Calculated properties

| Compound | Space group | Case | Method | Remark | Calculated band gap [eV] |
|---|---|---|---|---|---|
| ordered Sn0.1875Ge0.8125 | P3m1, No. 156 | - | HSE06 | doubtful: the step to a band edge, which was taken from another method's bands, may not hold here | 0.00 |
| Cd2SeTe | P3m1 | - | GW (G₀W₀@PBE) | - | 0.85 |
| MgS (magnesium sulphide) | P63mc, No. 186 | under biaxial strain of -1% in the (0001) plane | B3LYP | - | 5.07 |
| AlPTe4 | I222, No. 23 | - | rev-vdW-DF2 | - | 0.00 |